DFT results

α-cristobalite SiO2(101) slab with a surface F density of 4.9 atoms/nm², Sn atom (bonded to 4 N) of intact adsorbed Sn(NMe2)4, coverage 0.61 per nm² by r²SCAN ΔSCF on r²SCAN+rVV10 geometries (remark: not checked against measurements) -> core-level Sn 3d5/2 binding-energy shift relative to Sn bonded to 4 N in gaseous Sn(NMe2)4 1.22 eV, initial-state part of the Sn 3d5/2 shift (relative to Sn bonded to 4 N in gaseous Sn(NMe2)4) 1.80 eV, final-state (screening) part of the Sn 3d5/2 shift (relative to Sn bonded to 4 N in gaseous Sn(NMe2)4) -0.58 eV